Calculated properties

Mo1 Ta2 V3 in R3̄m, no. 166; hybrid DFT (HSE06) (remark: doubtful: it includes the strain energy of another functional's geometry); TaV₂–TaMo₂ mixing energy (Fd3̄m endmembers as reference): -120.6 meV per atom